Simulation summary

Within hybrid DFT (HSE06), tetragonal NaCuInGaTe₄ [I-4] (constrained to the AgCuInGaTe₄ lattice) is found to have a theoretical smallest direct gap of 1.587 eV. Within hybrid DFT (HSE06), trigonal CsLiZrF₆ [P312] is found to have a theoretical smallest direct gap of 9.162 eV, a hole mass (harmonic mean over directions) of 2.269 m_e, a shear modulus (Hill average) of 9.74 GPa, a Young's modulus (Hill average) of 25.52 GPa, an elastic constant C11 of 40.42 GPa and an elastic constant C12 of 18.42 GPa.